Calculated properties

Within DFT (PBEsol), VCrRuGa [F-43m] (remark: doubtful) is found to have an elastic-constant Debye temperature T_D of 461.8 K.
ordered Cs0.25Rb0.75ScS2 [R3m, No. 160] was studied in MACE-MPA-0 (machine-learned potential), where its elastic-constant Debye temperature T_D equals 308.2 K.
Ta2V2C3 [C2/m] was studied in DFT (PBEsol), where its elastic-constant Debye temperature T_D equals 547.2 K.
ordered Hf0.5Ti0.5Ni [R-3m, No. 166] was studied in DFT (PBEsol), where its elastic-constant Debye temperature T_D equals 320.1 K.